Relaxed structures from a DFT study of Te on Si's site at the 90° Shockley partial in Si (Fd-3m)

They can include metastable forms and reference structures, such as a clean host or a free molecule. Learned potentials proposed many of the starting structures, and made any amorphous part.

The defect in the dipole's cell (Si575Te, charge +1, net moment 1 μB), relaxed in r2SCAN:
576
Lattice="18.8433 -18.9121 -0.0004 21.0148 18.9121 -0.0003 0 0 15.3992" pbc="T T T"
Si 16.461 -12.985 0.044
Si 23.085 -12.989 0.045
Si 18.676 -12.199 0.039
Si 25.258 -12.155 0.039
Si 11.931 -9.847 0.03
Si 14.17 -9.047 -0.002
Si 9.705 -5.787 0.047
Si 30.75 3.379 0.046
Si 30.726 5.798 0.036
Si 32.956 6.667 0.043
Si 26.255 9.06 0.002
Si 28.495 9.858 0.032
Si 15.176 12.167 0.029
Si 21.756 12.213 0.036
Si 17.348 13 0.036
Si 23.971 13 0.047
Si 21.011 -16.15 0.099
Si 16.564 -15.344 0.084
Si 7.475 -6.655 0.051
Si 9.695 -3.371 0.068
Si 31.833 -2.912 0.079
Si 5.07 -2.747 0.107
Si 35.368 2.764 0.091
Si 8.647 2.898 0.129
Si 4.343 3.57 0.101
Si 17.254 15.352 0.084
Si 23.874 15.36 0.089
Si 19.429 16.164 0.091
Si 37.972 -0.388 0.171
Si 2.487 0.405 0.187
Si 35.724 0.41 0.214
Si 31.67 -0.604 0.276
Si 4.742 -0.391 0.258
Si 9.09 0.62 0.532
Si 11.358 0.629 1.425
Te 29.064 -0.524 1.687
Si 15.737 -0.396 1.693
Si 24.646 0.418 1.718
Si 26.371 -3.601 1.83
Si 13.146 -3.474 1.825
Si 19.891 -3.543 1.832
Si 28.614 -3.066 1.836
Si 15.445 -2.741 1.821
Si 22.126 -2.736 1.827
Si 22.389 -0.385 1.766
Si 17.997 0.396 1.758
Si 18.28 2.745 1.818
Si 24.955 2.76 1.832
Si 11.775 2.911 1.785
Si 27.254 3.488 1.837
Si 13.989 3.597 1.804
Si 20.514 3.553 1.832
Si 14.053 5.935 1.844
Si 15.293 -9.838 1.928
Si 21.943 -9.846 1.92
Si 28.52 -9.796 1.869
Si 17.525 -9.055 1.918
Si 24.139 -9.043 1.912
Si 30.742 -6.788 1.866
Si 17.555 -6.692 1.877
Si 24.149 -6.701 1.875
Si 13.083 -5.854 1.879
Si 19.787 -5.902 1.871
Si 26.357 -5.942 1.857
Si 20.627 5.912 1.869
Si 27.337 5.869 1.886
Si 16.258 6.703 1.866
Si 22.86 6.704 1.88
Si 9.686 6.799 1.862
Si 16.283 9.047 1.905
Si 22.897 9.067 1.918
Si 11.904 9.807 1.867
Si 18.478 9.854 1.916
Si 25.129 9.85 1.93
Si 17.699 -16.141 2.017
Si 19.896 -15.348 2.016
Si 13.093 -13.016 1.975
Si 19.787 -12.993 1.97
Si 15.32 -12.209 1.963
Si 21.984 -12.2 1.964
Si 10.814 -9.026 1.956
Si 10.826 -6.621 1.959
Si 32.92 -5.983 1.959
Si 6.319 -5.886 1.981
Si 32.871 -3.652 2.025
Si 6.247 -3.513 2.019
Si 34.999 -2.759 2.016
Si 8.467 -2.648 2.029
Si 31.96 2.659 2.008
Si 5.44 2.769 2.036
Si 34.184 3.524 2.006
Si 7.568 3.661 2.042
Si 7.508 5.993 1.97
Si 29.598 6.624 1.953
Si 29.611 9.032 1.956
Si 18.445 12.208 1.957
Si 25.108 12.221 1.966
Si 20.642 13.004 1.966
Si 20.539 15.36 2.01
Si 22.736 16.153 2.021
Si 1.419 -0.399 2.106
Si 34.639 -0.411 2.148
Si 39.028 0.413 2.097
Si 5.809 0.422 2.207
Si 32.356 0.318 2.297
Si 8.088 -0.311 2.391
Si 12.372 -0.304 3.419
Si 14.664 0.406 3.593
Si 12.024 -2.646 3.741
Si 19.068 -0.4 3.691
Si 25.56 -0.409 3.69
Si 21.319 0.412 3.701
Si 14.994 2.75 3.721
Si 17.216 3.54 3.746
Si 10.773 3.759 3.735
Si 18.634 -9.845 3.848
Si 25.222 -9.828 3.842
Si 14.166 -9.051 3.848
Si 20.848 -9.054 3.841
Si 27.419 -9.056 3.797
Si 14.194 -6.669 3.809
Si 20.871 -6.697 3.803
Si 27.417 -6.737 3.787
Si 29.642 -6.082 3.788
Si 16.448 -5.904 3.797
Si 23.083 -5.898 3.798
Si 29.663 -3.778 3.799
Si 16.545 -3.54 3.753
Si 23.167 -3.544 3.764
Si 18.805 -2.752 3.754
Si 25.383 -2.761 3.764
Si 27.749 0.397 3.754
Si 28.351 2.699 3.784
Si 21.597 2.762 3.756
Si 23.855 3.556 3.764
Si 17.323 5.896 3.786
Si 23.965 5.917 3.802
Si 10.78 6.064 3.775
Si 12.998 6.739 3.773
Si 19.536 6.701 3.798
Si 26.22 6.682 3.815
Si 13.003 9.059 3.794
Si 19.571 9.059 3.836
Si 15.2 9.835 3.833
Si 21.786 9.853 3.847
Si 21.01 -16.152 3.948
Si 16.557 -15.349 3.933
Si 16.455 -12.99 3.894
Si 23.083 -12.993 3.895
Si 18.671 -12.204 3.888
Si 25.255 -12.161 3.889
Si 11.926 -9.853 3.88
Si 7.476 -6.656 3.899
Si 9.706 -5.787 3.896
Si 9.696 -3.371 3.917
Si 35.36 2.758 3.943
Si 30.72 3.362 3.91
Si 30.71 5.787 3.891
Si 32.945 6.657 3.895
Si 26.254 9.062 3.851
Si 28.495 9.857 3.88
Si 15.172 12.169 3.879
Si 21.756 12.213 3.886
Si 17.345 13.002 3.886
Si 23.971 13 3.896
Si 17.248 15.355 3.936
Si 23.874 15.359 3.938
Si 19.425 16.163 3.941
Si 31.779 -2.879 3.954
Si 5.07 -2.748 3.956
Si 37.947 -0.393 4.02
Si 2.488 0.404 4.037
Si 8.648 2.898 3.979
Si 4.342 3.567 3.951
Si 4.744 -0.392 4.108
Si 35.685 0.401 4.071
Si 31.308 -0.596 4.295
Si 9.093 0.62 4.381
Si 29.055 -0.62 5.346
Si 11.36 0.63 5.274
Si 15.737 -0.395 5.544
Si 22.341 -0.385 5.649
Si 17.998 0.396 5.612
Si 24.572 0.425 5.634
Si 11.775 2.912 5.635
Si 28.52 -9.8 5.72
Si 30.743 -6.798 5.724
Si 17.551 -6.694 5.729
Si 24.155 -6.699 5.726
Si 13.083 -5.854 5.729
Si 19.783 -5.904 5.724
Si 26.362 -5.934 5.708
Si 26.417 -3.596 5.683
Si 13.146 -3.473 5.674
Si 19.882 -3.546 5.688
Si 28.629 -2.905 5.67
Si 15.445 -2.741 5.672
Si 22.113 -2.739 5.688
Si 18.279 2.744 5.669
Si 24.943 2.764 5.693
Si 27.241 3.515 5.716
Si 13.989 3.597 5.654
Si 20.514 3.553 5.685
Si 14.053 5.935 5.694
Si 20.627 5.912 5.72
Si 27.326 5.887 5.746
Si 16.258 6.704 5.715
Si 22.859 6.705 5.732
Si 9.686 6.797 5.712
Si 11.905 9.8 5.72
Si 13.09 -13.018 5.825
Si 19.786 -12.994 5.819
Si 15.317 -12.21 5.813
Si 21.984 -12.2 5.814
Si 15.291 -9.84 5.778
Si 21.943 -9.846 5.77
Si 17.522 -9.057 5.768
Si 10.814 -9.025 5.806
Si 24.139 -9.042 5.762
Si 10.826 -6.62 5.809
Si 32.917 -5.979 5.806
Si 6.321 -5.886 5.83
Si 7.508 5.992 5.82
Si 29.594 6.629 5.807
Si 16.283 9.047 5.753
Si 29.61 9.034 5.806
Si 22.898 9.067 5.768
Si 25.129 9.85 5.781
Si 18.478 9.855 5.765
Si 18.444 12.209 5.805
Si 25.109 12.22 5.815
Si 20.641 13.004 5.815
Si 17.697 -16.142 5.865
Si 19.895 -15.349 5.864
Si 32.859 -3.646 5.87
Si 6.248 -3.514 5.867
Si 34.99 -2.759 5.868
Si 8.468 -2.649 5.878
Si 39.019 0.41 5.94
Si 31.956 2.655 5.866
Si 5.441 2.768 5.885
Si 34.18 3.522 5.855
Si 7.569 3.661 5.891
Si 20.539 15.36 5.859
Si 22.736 16.153 5.869
Si 1.414 -0.4 5.951
Si 34.613 -0.415 6.016
Si 5.814 0.422 6.054
Si 8.091 -0.311 6.239
Si 32.322 0.311 6.177
Si 12.371 -0.303 7.27
Si 28.027 0.322 7.322
Si 14.664 0.407 7.445
Si 25.731 -0.396 7.476
Si 27.421 -9.054 7.647
Si 27.423 -6.735 7.634
Si 29.642 -6.059 7.632
Si 16.448 -5.903 7.649
Si 23.092 -5.889 7.646
Si 29.652 -3.756 7.606
Si 16.543 -3.54 7.605
Si 23.189 -3.533 7.61
Si 18.801 -2.751 7.609
Si 25.409 -2.739 7.594
Si 12.023 -2.645 7.591
Si 19.053 -0.399 7.555
Si 21.296 0.416 7.576
Si 28.393 2.665 7.606
Si 14.994 2.75 7.572
Si 21.592 2.765 7.612
Si 17.216 3.54 7.597
Si 23.851 3.56 7.623
Si 10.773 3.758 7.586
Si 17.322 5.896 7.635
Si 10.779 6.063 7.625
Si 12.998 6.738 7.625
Si 19.536 6.701 7.648
Si 13.004 9.058 7.647
Si 16.457 -12.988 7.743
Si 23.084 -12.992 7.744
Si 18.672 -12.202 7.738
Si 25.256 -12.159 7.738
Si 11.929 -9.847 7.73
Si 18.636 -9.842 7.698
Si 25.224 -9.826 7.691
Si 14.168 -9.048 7.698
Si 20.851 -9.05 7.69
Si 7.476 -6.654 7.75
Si 14.194 -6.667 7.659
Si 20.878 -6.692 7.652
Si 9.706 -5.787 7.746
Si 30.719 5.799 7.741
Si 23.963 5.921 7.657
Si 26.216 6.69 7.675
Si 32.95 6.666 7.745
Si 19.572 9.058 7.684
Si 26.253 9.067 7.706
Si 15.2 9.835 7.681
Si 21.786 9.853 7.697
Si 28.494 9.859 7.731
Si 15.173 12.169 7.724
Si 21.757 12.212 7.734
Si 17.346 13.001 7.735
Si 23.972 12.999 7.745
Si 21.012 -16.151 7.796
Si 16.559 -15.347 7.781
Si 9.696 -3.371 7.767
Si 31.779 -2.888 7.81
Si 5.072 -2.748 7.804
Si 35.362 2.759 7.79
Si 8.647 2.898 7.829
Si 30.728 3.384 7.756
Si 4.344 3.568 7.799
Si 17.249 15.353 7.784
Si 23.877 15.358 7.786
Si 19.425 16.162 7.789
Si 37.951 -0.393 7.868
Si 2.496 0.405 7.876
Si 35.689 0.402 7.916
Si 4.748 -0.392 7.952
Si 31.328 -0.609 8.186
Si 9.091 0.62 8.232
Si 11.358 0.63 9.125
Si 29.075 -0.615 9.157
Si 15.731 -0.395 9.399
Si 24.672 0.409 9.428
Si 26.432 -3.585 9.518
Si 13.144 -3.473 9.526
Si 19.894 -3.541 9.535
Si 28.647 -2.897 9.501
Si 15.443 -2.741 9.524
Si 22.129 -2.733 9.53
Si 22.407 -0.385 9.475
Si 17.988 0.399 9.471
Si 18.276 2.747 9.522
Si 24.969 2.755 9.532
Si 11.774 2.911 9.485
Si 27.27 3.488 9.538
Si 13.988 3.597 9.505
Si 20.511 3.556 9.539
Si 14.052 5.936 9.546
Si 15.295 -9.836 9.627
Si 21.947 -9.843 9.619
Si 28.521 -9.798 9.569
Si 17.526 -9.053 9.618
Si 24.143 -9.037 9.611
Si 30.741 -6.788 9.566
Si 17.557 -6.691 9.578
Si 24.163 -6.693 9.573
Si 13.083 -5.853 9.579
Si 19.789 -5.9 9.572
Si 26.368 -5.923 9.552
Si 20.625 5.914 9.572
Si 27.338 5.869 9.587
Si 16.258 6.702 9.564
Si 22.857 6.707 9.585
Si 9.686 6.798 9.562
Si 16.284 9.044 9.6
Si 22.896 9.069 9.62
Si 11.904 9.808 9.569
Si 18.479 9.852 9.613
Si 25.128 9.854 9.634
Si 17.705 -16.139 9.711
Si 19.9 -15.345 9.712
Si 13.096 -13.012 9.673
Si 19.79 -12.991 9.668
Si 15.323 -12.205 9.662
Si 21.987 -12.197 9.663
Si 10.815 -9.023 9.656
Si 10.826 -6.619 9.659
Si 32.922 -5.986 9.655
Si 6.32 -5.885 9.68
Si 32.87 -3.655 9.715
Si 6.248 -3.513 9.718
Si 34.998 -2.76 9.718
Si 8.467 -2.648 9.728
Si 31.967 2.664 9.709
Si 5.44 2.769 9.735
Si 34.189 3.53 9.703
Si 7.567 3.661 9.741
Si 7.508 5.992 9.669
Si 29.597 6.634 9.655
Si 29.61 9.038 9.656
Si 18.448 12.205 9.651
Si 25.107 12.223 9.667
Si 20.645 13.002 9.663
Si 20.544 15.357 9.704
Si 22.74 16.152 9.716
Si 1.433 -0.398 9.791
Si 39.049 0.416 9.771
Si 34.64 -0.411 9.868
Si 5.809 0.422 9.905
Si 32.358 0.324 10.029
Si 8.088 -0.311 10.09
Si 12.367 -0.304 11.122
Si 28.067 0.316 11.165
Si 25.765 -0.395 11.322
Si 14.658 0.407 11.297
Si 29.659 -3.743 11.446
Si 25.423 -2.736 11.433
Si 12.021 -2.646 11.442
Si 19.078 -0.399 11.395
Si 21.335 0.412 11.403
Si 14.992 2.75 11.422
Si 28.408 2.662 11.449
Si 17.213 3.542 11.448
Si 10.772 3.759 11.436
Si 18.641 -9.838 11.547
Si 25.226 -9.823 11.54
Si 14.171 -9.045 11.548
Si 20.855 -9.046 11.539
Si 27.423 -9.048 11.496
Si 14.197 -6.665 11.508
Si 20.884 -6.688 11.501
Si 27.427 -6.728 11.479
Si 29.646 -6.049 11.48
Si 16.451 -5.9 11.497
Si 23.098 -5.885 11.493
Si 16.547 -3.538 11.454
Si 23.201 -3.529 11.456
Si 18.808 -2.749 11.455
Si 21.604 2.763 11.456
Si 23.865 3.553 11.46
Si 17.321 5.898 11.487
Si 23.968 5.915 11.502
Si 10.779 6.064 11.476
Si 12.997 6.742 11.475
Si 19.534 6.703 11.5
Si 26.222 6.681 11.514
Si 13.002 9.063 11.496
Si 19.571 9.06 11.536
Si 15.203 9.827 11.529
Si 21.785 9.855 11.548
Si 21.011 -16.15 11.647
Si 16.571 -15.339 11.629
Si 16.465 -12.981 11.591
Si 23.085 -12.99 11.594
Si 18.679 -12.197 11.587
Si 25.257 -12.157 11.588
Si 11.932 -9.844 11.579
Si 7.475 -6.654 11.601
Si 9.705 -5.787 11.596
Si 9.694 -3.371 11.618
Si 35.378 2.768 11.634
Si 30.74 3.392 11.598
Si 4.343 3.569 11.65
Si 30.724 5.805 11.588
Si 32.956 6.671 11.593
Si 26.255 9.061 11.552
Si 28.494 9.86 11.581
Si 15.18 12.157 11.567
Si 21.756 12.214 11.586
Si 17.352 12.996 11.581
Si 23.971 13.001 11.597
Si 17.261 15.346 11.626
Si 23.875 15.36 11.637
Si 19.435 16.16 11.634
Si 31.795 -2.894 11.651
Si 5.071 -2.747 11.655
Si 38.001 -0.39 11.697
Si 2.489 0.405 11.731
Si 35.77 0.419 11.725
Si 8.646 2.898 11.679
Si 4.744 -0.391 11.805
Si 31.384 -0.608 12.022
Si 9.088 0.62 12.082
Si 29.135 -0.614 13.009
Si 11.355 0.63 12.976
Si 15.737 -0.395 13.243
Si 28.653 -2.884 13.345
Si 22.414 -0.385 13.322
Si 17.998 0.397 13.308
Si 24.682 0.409 13.267
Si 11.773 2.911 13.335
Si 28.52 -9.795 13.418
Si 30.741 -6.779 13.416
Si 17.559 -6.688 13.427
Si 24.165 -6.69 13.422
Si 13.084 -5.853 13.429
Si 19.791 -5.898 13.42
Si 26.373 -5.921 13.399
Si 26.439 -3.582 13.361
Si 13.145 -3.473 13.374
Si 19.896 -3.539 13.383
Si 15.445 -2.741 13.371
Si 22.132 -2.733 13.375
Si 18.28 2.746 13.368
Si 24.97 2.756 13.38
Si 27.27 3.493 13.374
Si 13.987 3.597 13.355
Si 20.515 3.554 13.382
Si 14.052 5.936 13.394
Si 20.628 5.912 13.419
Si 27.339 5.873 13.434
Si 16.257 6.705 13.416
Si 22.86 6.704 13.43
Si 9.686 6.8 13.413
Si 11.903 9.814 13.421
Si 13.107 -13 13.522
Si 19.79 -12.99 13.519
Si 15.331 -12.198 13.512
Si 21.987 -12.196 13.513
Si 15.299 -9.83 13.477
Si 21.948 -9.841 13.469
Si 10.815 -9.023 13.506
Si 17.53 -9.05 13.467
Si 24.145 -9.035 13.46
Si 10.826 -6.619 13.509
Si 32.932 -6.002 13.497
Si 6.319 -5.886 13.531
Si 32.89 -3.679 13.544
Si 31.993 2.687 13.542
Si 34.208 3.545 13.55
Si 7.508 5.994 13.519
Si 29.6 6.632 13.503
Si 16.283 9.048 13.454
Si 29.611 9.037 13.506
Si 22.897 9.067 13.468
Si 25.129 9.849 13.481
Si 18.478 9.854 13.465
Si 18.446 12.207 13.505
Si 25.108 12.22 13.517
Si 20.643 13.005 13.516
Si 17.702 -16.138 13.564
Si 19.898 -15.346 13.564
Si 6.246 -3.513 13.569
Si 35.014 -2.767 13.556
Si 8.466 -2.648 13.579
Si 39.035 0.415 13.637
Si 5.439 2.769 13.586
Si 7.567 3.662 13.591
Si 20.542 15.36 13.558
Si 22.738 16.154 13.569
Si 1.424 -0.397 13.651
Si 34.754 -0.406 13.662
Si 5.807 0.422 13.757
Si 32.53 0.373 13.756
Si 8.086 -0.311 13.941
Si 28.019 0.381 14.916
Si 12.37 -0.304 14.969
Si 14.663 0.406 15.143
Si 19.071 -0.399 15.239
Si 25.744 -0.399 15.181
Si 21.324 0.412 15.243
Si 27.425 -9.043 15.346
Si 20.881 -6.689 15.35
Si 27.427 -6.719 15.33
Si 29.649 -6.038 15.336
Si 16.45 -5.901 15.346
Si 23.096 -5.887 15.341
Si 29.676 -3.72 15.284
Si 16.546 -3.539 15.302
Si 23.193 -3.529 15.305
Si 18.807 -2.75 15.302
Si 25.42 -2.743 15.275
Si 12.023 -2.646 15.291
Si 14.994 2.75 15.27
Si 28.407 2.699 15.302
Si 21.6 2.762 15.303
Si 17.216 3.541 15.296
Si 23.861 3.553 15.306
Si 10.772 3.759 15.286
Si 17.322 5.897 15.336
Si 10.779 6.064 15.325
Si 12.998 6.741 15.323
Si 19.536 6.701 15.348
Si 13.003 9.061 15.343
Si 18.639 -9.839 15.397
Si 25.227 -9.82 15.39
Si 20.854 -9.048 15.389
Si 14.196 -6.666 15.358
Si 23.967 5.916 15.35
Si 26.222 6.679 15.364
Si 19.571 9.059 15.386
Si 15.201 9.834 15.384
Si 21.786 9.853 15.397
